Computed values

We ran DFT-PBEsol on S substituting for P (8-fold site) in Sr3P4 (Cc) (1 in 16) (remark: doubtful) and found that its total magnetic moment per cell is 0.332 μB and its largest on-site spin moment is 0.052 μB.